First-principles data

At the r2SCAN level, a Zn atom (bonded to 4 O; 3.02 Å from the defect) at interstitial H (charge -1; as a hydroxyl; nearest metals Zn at 2.4 Å, Zn at 2.6 Å, Zn at 2.7 Å, Zn at 2.9 Å and Zn at 3.0 Å) in amorphous indium zinc oxide with an atomic In:Zn ratio of 1:5 (remark: not checked against measurements; a learned potential made the glass; it may ionize in a larger cell; metals trap two of the electrons, and in HSE06 such forms are almost never as stable as charge +1; without the cell's charged background, about 0.2 eV higher per unit of positive charge; with the core hole its sign may differ) shows a Zn 1s binding energy shift in the initial-state approximation, relative to the Zn mean in the pristine film of -0.07 eV and a Zn 1s BE shift (initial state only, same atom, defective minus pristine) of 0.04 eV.